Calculated properties

Calculations on simple cubic Sb (DFT-r2SCAN optimised crystal structure) with r2SCAN + Boltzmann transport with a constant mean free path (remark: this method missed its lab check; without dispersion, so weakly bound layers or chains may lie too far apart; the lattice has imaginary phonons at 295 K in one or more functionals; the bands' parts of the mean Hall coefficient nearly cancel, so unequal scattering could change even its sign) yield an effective carrier density derived from the magnitude of the averaged Hall coefficient at 295 K of 32.1 ×10²² cm⁻³ and a Hall mobility μ_H at 295 K per nanometer of mean free path of 0.268 cm² V⁻¹ s⁻¹.

Calculations on vacancy-compensated Sc-doped Hf0.5Zr0.5O2 in the antipolar Pbca structure, 12.5% Sc on cation sites, 3.12% V_O on O sites (fully relaxed Hf14Zr14Sc4O62 supercell, one special quasi-random structure) with r²SCAN (remark: not checked against measurements) yield an energy difference from the polar Pca2_1 phase, E − E(Pca2_1) of -3.6 meV per formula unit.